DFT results

At the HSE06-D3(BJ)//r²SCAN+rVV10 level, the etch step (*Si)3Si(NH2) + H2O(g) → (*Si)2Si(NH2)(OH) + *SiH (H2O breaking the Si-Si back bond) on H-terminated Si(111) (one H per surface Si atom) (1.15 nm² cell) (remark: not checked against measurements) shows a ΔE_ads prior to reaction (< 0 when bound) of -0.29 eV and a ΔE_rxn from isolated reactants to product of 0.14 eV.